We ran r²SCAN on r²SCAN+rVV10 geometries on a surface Pt atom (bonded to 9 Pt, and to C and W of the adsorbate; 0.1 Å above the adsorbate-free surface's top heavy atom) beside the adsorbed product of the step W(CO)6 → W(CO)5* + CO* on clean Pt(111) (coverage 0.94 per nm²) (remark: the program warned about the relaxation's electronic state; the product may have lower forms) and found that its atoms-in-molecules (AIM) charge on Pt in the ground state is -0.11 e and its q_Bader(Pt) with the core hole (hole charge included) is -0.05 e.